Computed values

Q: What does rev-vdW-DF2//r2SCAN+rVV10 give for the reaction OH* + EtSH → SEt* + H2O (EtSH = ethanethiol) on amorphous Al<sub>2</sub>O<sub>3</sub> with 7.2 OH per 100 Å² of surface (slab cell with a surface area of 1.11 nm²) (remark: not checked against measurements; one patch of a glass that a learned potential made; other bonds change too; the slab has a lower form)?
A: The E(adsorbed products) − E(separated reactants) is -0.02 eV, the reaction energy from the separated reactants to the separated products is 0.96 eV and the desorption energy E<sub>des</sub> of the gas-phase product is 0.98 eV.

Task: estimate the r2SCAN+rVV10//rev-vdW-DF2 result for the reaction Rh(EtCp)(chd)* → Rh(cyclo[C(CHCH3)CHCHCHCH])(chd)* + H* on Rh(111) (chd: 1,3-cyclohexadiene) (remark: this method puts whole depositions too far uphill; the slab's lower magnetic state isn't used).
Answer: Δ<sub>r</sub>E for separately adsorbed species -2.43 eV

Q: What does rev-vdW-DF2//r2SCAN+rVV10 give for the reaction C6H9* + H2 → hexyne + H* at a full inhibitor layer of 3-hexyne (bound by hexyne → C6H9* + ½ H2; 3.3 per nm²) on bare molybdenum(110) (slab cell with a surface area of 1.54 nm²) (remark: r2SCAN+rVV10 missed its lab check on layers' densities and losses; the reference surface relaxed to a lower form)?
A: The E(adsorbed products) − E(separated reactants) is -1.00 eV, the reaction energy from the separated reactants to the separated products is 1.67 eV and the desorption energy E<sub>des</sub> of the gas-phase product is 2.67 eV.

Q: What does rev-vdW-DF2 give for bond cleavage in HCOOH* yielding HCOO* and H* on the (0001) facet of Ru after preadsorption of 1.3 C5H4Et per nm² (lateral cell area: 1.59 nm²) (remark: not checked against measurements)?
A: The Δ<sub>r</sub>E for separately adsorbed species is -1.20 eV.

Q: What does rev-vdW-DF2//r2SCAN+rVV10 give for the etch step (*N)SiF3 + HCl(g) → *NH + SiClF3(g) (HCl breaking the last Si-N back bond; once the site has reacted with 2 HF) on amorphous Si<sub>3</sub>N<sub>4</sub> slab bearing 4.3 NH<sub>2</sub> and 4.3 NH per square nanometer of surface (Si site with initial Si-F bond lengths of 1.58, 1.58 and 1.58 Å and Si-N of 1.67 Å, cleavage of the 1.67 Å bond, 1.16 nm² surface cell) (remark: not checked against measurements; its edge-sharing tetrahedra may be unusually reactive; one patch of a glass that a learned potential made; one site of one small amorphous model; the surface is metastable, as it has a lower form)?
A: The reaction energy from separated reactants to separated products is 0.38 eV, the reaction energy ΔE<sub>r</sub> (free reactants to adsorbed products, desorption excluded) is 0.09 eV and the desorption energy E<sub>des</sub> of the volatile product is 0.30 eV.

Q: What does optB88-vdW//rev-vdW-DF2 give for the reaction Al(CH3CH(CH2)CH3)3F* → Al(CH3CH(CH2)CH3)2F* + CH3CH(CH2)CH3* on Al-terminated Al3Ta(110) (remark: this method puts whole depositions too far uphill)?
A: The Δ<sub>r</sub>E for separately adsorbed species is -0.21 eV.

Q: What does rev-vdW-DF2 give for AlHBr<sub>2</sub>* → AlHBr* + Br* on Al/Sc-terminated Al<sub>3</sub>Sc(111) (remark: this method puts whole depositions too far uphill)?
A: The Δ<sub>r</sub>E for separately adsorbed species is -0.27 eV.

Q: What does RPBE//rev-vdW-DF2 give for Mo(NH<sub>2</sub>)I<sub>2</sub>* → MoI<sub>2</sub>* + NH<sub>2</sub>* on the Mo/N-terminated β-Mo<sub>2</sub>N(001) surface (remark: this method puts whole depositions too far uphill; the program warned about an electronic state)?
A: The Δ<sub>r</sub>E for separately adsorbed species is 0.28 eV.

Q: What does r2SCAN+rVV10//rev-vdW-DF2 give for the reaction TiCl4* + Al* → TiCl3* + AlCl* on Al-terminated γ-TiAl(110) (remark: this method puts whole depositions too far uphill; the energy of spin polarization is rev-vdW-DF2's; the slab's lower magnetic state isn't used)?
A: The Δ<sub>r</sub>E for separately adsorbed species is -0.44 eV.

Q: What does r2SCAN+rVV10//rev-vdW-DF2 give for HCOO* → CO<sub>2</sub>* + H* on Ir(111) (remark: not checked against measurements)?
A: The Δ<sub>r</sub>E for separately adsorbed species is 0.31 eV.

Task: estimate the optB88-vdW//r2SCAN+rVV10 result for the reaction [C2H3O2]* + MoF6 → F* + [C2H3O2]MoF5 at a full inhibitor layer of acetic acid (bound by AcOH + OH* → C2H3O2* + H2O; 3.4 per nm²) on amorphous SiO<sub>2</sub> with 4.1 OH per 100 Å² of surface (slab cell with a surface area of 1.45 nm²) (remark: not checked against measurements; one patch of a glass that a learned potential made; the slab has a lower form).
Answer: E(adsorbed products) − E(separated reactants) -0.85 eV

Q: What does RPBE//r2SCAN+rVV10 give for the reaction Hf(OtBu)4 → C16H35HfO4* + H* (by C-H scission; Hf(OtBu)4 = tetrakis(tert-butoxo)hafnium) on bare W(110) (1.48 nm² cell) (remark: not checked against measurements)?
A: The E(adsorbed products) − E(separated reactants) is 1.35 eV.

Q: What does rev-vdW-DF2//r2SCAN+rVV10 give for the reaction OH* + aniline → NHPh* + H2O on TiN(111) with θ(O) = 1 at the next N sites and θ(H) = 1/3 on top of the O (slab cell with a surface area of 0.93 nm²) (remark: not checked against measurements)?
A: The E(adsorbed products) − E(separated reactants) is 0.61 eV, the reaction energy from the separated reactants to the separated products is 1.25 eV and the desorption energy E<sub>des</sub> of the gas-phase product is 0.64 eV.

Task: estimate the HSE06-D3(BJ)//r2SCAN+rVV10 result for the reaction Ge2H6 → GeH2(GeH3)* + H* on Ge(100)-(2×1), with one H on each dimer atom (1.28 nm² cell) (remark: not checked against measurements).
Answer: E(adsorbed products) − E(separated reactants) -0.62 eV

Task: estimate the r2SCAN+rVV10 result for the reaction O-H* + Hf(OtBu)4 → O-Hf(OtBu)3* + tBuOH (Hf(OtBu)4 = tetrakis(tert-butoxo)hafnium) at a full inhibitor layer of acetylacetone (enol) (bound by Hacac + OH* → C5H7O2* + H2O; 3.3 per nm²), less one molecule per cell, on amorphous HfO2 with 6.7 OH per nm² (1.19 nm² cell) (remark: not checked against measurements; a surface atom is drawn up, over an unknown barrier; one patch of a glass that a learned potential made).
Answer: E(adsorbed products) − E(separated reactants) 0.74 eV and reaction energy from the separated reactants to the separated products 1.12 eV

Q: What does r2SCAN+rVV10 give for the reaction O-H* + SiCl4 → O-SiCl3* + HCl on a-Si<sub>2</sub>N<sub>2</sub>O (NH<sub>2</sub>: 1.7 nm⁻², OH: 3.4 nm⁻², NH: 3.4 nm⁻²) (slab cell with a surface area of 1.18 nm²) (remark: not checked against measurements; its edge-sharing tetrahedra may be unusually reactive; one patch of a glass that a learned potential made; the slab has a lower form)?
A: The E(adsorbed products) − E(separated reactants) is -0.63 eV, the reaction energy from the separated reactants to the separated products is -0.60 eV and the desorption energy E<sub>des</sub> of the gas-phase product is 0.02 eV.

Task: estimate the optB88-vdW//rev-vdW-DF2 result for CH<sub>3</sub>NC(CH<sub>3</sub>)(O)NCH<sub>3</sub>* → Me-amd* + O* on the Cu(111) surface (Me-amd: N,N'-dimethylacetamidinate) (remark: not checked against measurements).
Answer: Δ<sub>r</sub>E for separately adsorbed species -1.22 eV

Q: What does RPBE//rev-vdW-DF2 give for the step NH<sub>3</sub>* + F* → NH<sub>2</sub>* + HF* on Al<sub>3</sub>Ti(110) with Al termination (remark: not checked against measurements)?
A: The Δ<sub>r</sub>E for separately adsorbed species is 0.93 eV.

Task: estimate the rev-vdW-DF2 result for decomposition of adsorbed IrH(PF<sub>3</sub>)<sub>4</sub> to adsorbed IrH(PF<sub>3</sub>)<sub>3</sub> and adsorbed PF<sub>3</sub> on Al/Ir-terminated IrAl(110) (remark: this method puts whole depositions too far uphill).
Answer: Δ<sub>r</sub>E for separately adsorbed species -3.25 eV

Task: estimate the rev-vdW-DF2 result for the reaction Co(tmeda)Cl* + AlH(CH3)2Cl* → Co(tmeda)(CH3)Cl* + AlH(CH3)Cl* on Al/Co-terminated CoAl(110) (tmeda: tetramethylethylenediamine) (remark: this method puts whole depositions too far uphill).
Answer: Δ<sub>r</sub>E for separately adsorbed species -0.07 eV

Q: What does r2SCAN+rVV10 give for the reaction P-O + H2O → P-OH + H-O of one molecule with one P-O bond in Si<sub>28</sub>B<sub>6</sub>P<sub>4</sub>O<sub>75</sub> model of BPSG with three B and two P for every 14 Si (lowest-lying among such bonds considered) (remark: this method missed its lab check on reaction energies; the glass is a bond-switching model)?
A: The reaction energy relative to the gas-phase molecule and the pristine glass (negative = exothermic) is -0.76 eV.

Q: What does RPBE//rev-vdW-DF2 give for the step Si<sub>3</sub>H<sub>8</sub>* + Cl* → SiH<sub>3</sub>SiH<sub>2</sub>SiH<sub>2</sub>* + HCl* on CoSi<sub>2</sub>(111) with Si termination (remark: not checked against measurements; an adsorbed state has a lower form, perhaps behind a barrier; a pose with a barely broken bond is lower)?
A: The Δ<sub>r</sub>E for separately adsorbed species is -0.03 eV.

Task: estimate the RPBE//rev-vdW-DF2 result for the surface reaction SiCl<sub>3</sub>N(CH<sub>3</sub>)<sub>2</sub>* → SiCl<sub>2</sub>N(CH<sub>3</sub>)<sub>2</sub>* + Cl* on the Si-terminated IrSi(011) surface (axes b < a < c) (remark: not checked against measurements).
Answer: Δ<sub>r</sub>E for separately adsorbed species -1.79 eV

Q: What does rev-vdW-DF2 give for the step SiH<sub>4</sub>* + F* → SiH<sub>3</sub>* + HF* on TaSi<sub>2</sub>(10-12) with Si termination (remark: not checked against measurements)?
A: The Δ<sub>r</sub>E for separately adsorbed species is 0.91 eV.